DFT results

optB88-vdW//rev-vdW-DF2 predicts that the surface reaction CH2C(O)CHCCH_ads → CH2C(O)CHC_ads + CH_ads over Mo(110) (remark: not checked against measurements) has a reaction energy (each species adsorbed separately) of -0.26 eV.